TiSn2O6 (Cmm2) by HSE06 => calculated least direct gap 3.71 eV, calculated band gap with spin-orbit coupling 3.71 eV, density 6.11 g/cm³, energy above competing phases 28 meV/atom
Na₂NbTaTe₄ (P-6m2) by HSE06 => calculated least direct gap 1.00 eV, calculated band gap with spin-orbit coupling 0.49 eV
LiBaSrOsO6 (F-43m) by HSE06 => calculated least direct gap 0.24 eV
I₃Re (Pmmn) by HSE06 => calculated least direct gap 1.05 eV, calculated band gap with spin-orbit coupling 0.80 eV
Ca₂IrO₆Ta (P2₁/c) by r2SCAN => calculated least direct gap 1.74 eV
double perovskite Ca₂GaO₆Ta by HSE06 => calculated least direct gap 6.19 eV, calculated band gap with spin-orbit coupling 6.02 eV
β-BaZn2As2 (I4/mmm) by r2SCANh => calculated least direct gap 0.98 eV, density 6.02 g/cm³, energy above competing phases 25 meV/atom
CuO₁₂Ru₃ (R3c) by r2SCAN+U => calculated least direct gap 0.07 eV